According to hybrid DFT (HSE06), AgZnInTe2Se [P1] (remark: doubtful: it includes the strain energy of another functional's geometry) has a mixing energy relative to AgZnInTe3 and AgZnInSe3 in the Cm structure of 6.844 meV per atom. According to MACE-MPA-0 (machine-learned potential), ZnNi2Ga [Fm-3m] has a lowest q = 0 optical phonon frequency ν_opt (minus sign if imaginary) of 154.2 cm-1. According to PET-OMat-S (machine-learned potential), Nb3VNi8 [Immm] has a compression modulus of 194 GPa. At the DFT (PBEsol) level, Sc3Au [Pm-3n] shows a compression modulus of 81 GPa.